Calculations on the gas-phase dissociative electron attachment e⁻ + SiCl2(NEt2) → SiCl2⁻ + NEt2 with PBE0-D3(BJ)//ωB97X-D3(BJ) (remark: not checked against measurements) yield a minimum energy thermochemically required for the reaction at 0 K of 1.00 eV.

With HSE06 ΔSCF, we obtain for a C atom (bonded to 4 Si at 1.72 to 1.85 Å; 7.1 Å from the defect's centre; 1.8 Å into the 4H-SiC from the interface at the Si face (0001) of 4H-SiC) at interstitial H (charge -1; 5.3 Å into the amorphous SiO2 from the interface at the Si face (0001) of 4H-SiC) in a stack of nitrided SiO2 film on the polar 4H-SiC surfaces (remark: atoms' shifts narrowly missed their lab check; one small model of the interface; atoms move off their sites) a defect-induced shift in the C 1s binding energy of the same atom of -0.24 eV.

With ωB97M-V/SMD//B3LYP-D4, we obtain for Ga(OH)2(H2O)–AsH2 + H2O (aqueous Ga–As cleavage, GaAs cluster model) (hydrolysis in pure water, 2 additional explicit water molecules) (remark: this method missed its lab check; the metal has fewer neighbors than in many solids, so may react far more easily than its film; the metal may hold too few waters; ωB97M-V's barriers on metals are below measured ones) an effective activation Gibbs energy at 25 °C (maximum rise above the lowest preceding minimum, reactants included) of 80.6 kJ/mol and a common logarithm of the transition-state theory (TST) rate per bond per second in pure water at 25 °C of -1.3.

With LAK on r2SCAN geometries, we obtain for an O atom (bonded to 2 Ga and 1 Zn; 2.71 Å from the defect) at interstitial H (charge +1; as a hydroxyl; nearest metals Zn at 2.3 Å, Zn at 2.6 Å, Zn at 2.6 Å, Zn at 2.7 Å and Ga at 2.8 Å) in non-crystalline InGaZnO4 (remark: such values missed their lab check; a learned potential made the glass) a ¹⁷O quadrupolar coupling constant C_Q of 4.72 MHz.